DFT results

We ran r²SCAN on LiBiMgMoO6 in Pnma and found that its shear modulus is 20 GPa and its Young's modulus (Y) is 53 GPa. We ran r²SCAN on Sr2Hf3O8 in C2/m and found that its net spin moment is 0.00 μB per atom. We ran r2SCAN+rVV10 on Hf2O3S in P4/nmm and found that its net spin moment is 0.00 μB per atom. When Tm2SiO5 in P-1 is calculated with r²SCAN, the compression modulus is 151 GPa. We ran r²SCAN on the (0001) surface of Hf4P2N3 in R-3m and found that its work function Φ is 5.17 eV. We ran r²SCAN on a neutral oxygen monovacancy in hafnium vanadium oxide (HfV11O18) in P1 (O-rich chemical potentials) and found that its defect formation energy is 5.82 eV. When Cu12SnSi5O18 in P1 is calculated with B3LYP, the formation energy per atom is -1.59 eV per atom. We ran r²SCAN on Y2CoIn intermetallic in P4/mmm and found that its cell volume per atom is 23.2 Å3/atom. When strontium scandium vanadium oxide (Sr8ScV3O16) in P-1 (element: O) is calculated with r2SCAN+U, the surface V_O formation energy is 3.80 eV. We ran HSE on cobalt scandium chromium oxide (CoScCrO4) in P4_122 and found that its calculated band-gap energy is 3.87 eV. We ran r²SCAN on a (210) slab of scandium platinum phosphide (ScPtP) in Pnma and found that its surface energy σ is 0.98 J/m². When Zn24S23 in Pm is calculated with r²SCAN, the shear modulus is 35 GPa and the Young's modulus (Y) is 90 GPa. We ran r2SCAN+rVV10 on a (001) slab of scandium zirconium sulfide (Sc2Zr5S13) in P-1 (remark: may be polar) and found that its surface energy σ is 0.36 J/m². When a (001) slab of tantalum iridium aluminum antimonide (TaIr2AlSb2) in I-42d is calculated with r2SCAN+rVV10, the work function Φ is 4.09 eV. When a (001) slab of potassium tantalum tungsten telluride (KTaW2Te3) in P2_1/m is calculated with r2SCAN+rVV10, the surface energy σ is 0.27 J/m². We ran r²SCAN on Zn8(NH2)3(OH)2F11(101) surface in Pm and found that its surface energy σ is 0.35 J/m².